Calculated properties

r2SCAN+rVV10 gives C$_{7}$H$_{5}$BiMoO$_{2}$ [C2/c, no. 15] a mean Mo Bader volume of 14.4 Å³, a mean H Bader volume of 6.3 Å³, a mean C Bader volume of 10.3 Å³, a mean Bi Bader volume of 40.9 Å³ and a mean O Bader volume of 19.2 Å³.